With r²SCAN, we obtain for Ag5Au6Al (Cmmm) an atomic volume of 17.1 A^3/atom.
With r²SCAN, we obtain for NaCdInF6 (P4_2nm) an atomic volume of 14.6 A^3/atom.